| crystal | symmetry | case | experimental value | method | remark | result |
|---|---|---|---|---|---|---|
| KCdPS4 | I-4 | - | - | TASK | - | CBM effective mass 2.50 mₑ |
| cubic LaAlF6 | Fm-3m, No. 225 | -2% uniaxial strain along [110] | - | AM05 | - | energy difference ΔE with respect to the unstrained lattice 0.992 meV/atom; uniaxial stress σ (positive in tension) -0.872 GPa |
| tetragonal Sn2GePb | I-42d, No. 122 | +1.5% uniaxial strain along [001] | - | PBEsol | - | theoretical bandgap 0.00 eV |
| Ru4Ag2CuNi5 | Cm | Cm order with 33% unlike pairs | - | r²SCAN | - | formation enthalpy 0.38 eV per atom |
| cubic ordered Nb3In0.5Ga0.5 | Pm-3, No. 200 | +2.4% uniaxial strain along [111] | - | v2-sregTM | doubtful: the cells may differ in a second way, such as a distortion that only some of them made, so their differences needn't come from the stated change | mean density of states in a window of roughly ±0.2 eV centred on EF 1.341 states/eV per atom |
| orthorhombic Mo2VReS8 | Imm2, No. 44 | +2.4% biaxial strain in the (010) plane | - | r2SCAN+D3(BJ) | - | theoretical bandgap 0.25 eV |
| rhombohedral As2S2Se | R3m, No. 160 | - | As2S2Se (amorphous): optical gap = 1.79 eV (298 K, glass; edge at 15% transmission, 0.178 cm thick (absorption about 8 cm-1), optical transmission) | HSE06+D3 | - | theoretical bandgap 1.20 eV |
| orthorhombic V5CuC2 | Immm, No. 71 | on the lattice of V5AuC2 | - | HSE06 | - | mean density of states in a window of roughly ±0.2 eV centred on EF 0.363 states/eV per atom |
| tetragonal Co2HfGe2 | I4/mmm, No. 139 | - | - | MN12-SX | - | mean density of states in a window of roughly ±0.2 eV centred on EF 0.284 states/eV per atom |
| orthorhombic Ti2Pd3NiGe3 | Amm2, No. 38 | -2.25% biaxial strain in the (001) plane | - | PBEsol | - | theoretical bandgap 0.00 eV |
| TaPd8 | I4/mmm | - | - | PBEsol | - | wavenumber of the lowest-lying optical phonon at the Brillouin zone centre (negative if imaginary) 113.6 1/cm |
| Cu (copper) | - | - | bulk modulus = 131 GPa | GFN1-xTB (tight binding) | - | K0 72 GPa |